Calculated properties

ωB97M-V//ωB97X-D3(BJ) run on gaseous SiMe2F, name: fluorodimethylsilicon finished: adiabatic electron affinity Eea = 1.23 eV
CCSD(T)//ωB97X-D3(BJ) run on gaseous CH2SiMe3, name: trimethylsilylmethyl radical finished: adiabatic electron affinity Eea = 0.91 eV
r²SCAN-D4//ωB97X-D3(BJ) run on gaseous Fe(CO)3(OH2), name: aquatricarbonyliron (remark: not checked against measurements; the double hybrid and the other functionals disagree; a ground state's spin is unsure) finished: adiabatic electron affinity (optimised anion fragmented but still loosely held together) = 1.40 eV, VDE of the anionic complex of weakly interacting fragments = 2.74 eV
ωB97M-V//ωB97X-D3(BJ) run on gaseous Hf(OMe)4(PH3), name: tetramethoxo(phosphine)hafnium (remark: not checked against measurements; the ion is at best metastable) finished: adiabatic electron affinity Eea = -0.53 eV, vertical detachment energy (VDE) of the anion = 0.74 eV
PBE0-D3(BJ)//ωB97X-D3(BJ) run on gaseous CH2CN, name: cyanomethyl radical (remark: this method's mean absolute error is over its lab check's limit) finished: adiabatic electron affinity Eea = 1.45 eV
PBE0-D3(BJ)//ωB97X-D3(BJ) run on gaseous SbH3, name: antimony trihydride (remark: not checked against measurements; the ion is at best metastable) finished: adiabatic electron affinity Eea = -0.54 eV, vertical detachment energy (VDE) of the anion = 0.62 eV
r²SCAN-D4//ωB97X-D3(BJ) run on gaseous RuOF4, name: tetrafluorooxoruthenium (remark: not checked against measurements; a ground state's spin is unsure) finished: adiabatic electron affinity Eea = 3.94 eV, vertical detachment energy (VDE) of the anion = 4.25 eV
PBE0-D3(BJ)//ωB97X-D3(BJ) run on gaseous SeHF, name: fluorohydridoselenium (remark: this method's mean absolute error is over its lab check's limit) finished: adiabatic electron affinity Eea = 1.20 eV